{"formula": "ordered GeS₀.₂₅Te₀.₇₅", "sg": "No. 8", "case": "neutral Oᵢ center, 32-atom cell", "xc": "HSE06", "maximum host-atom displacement [angstrom]": 0.617}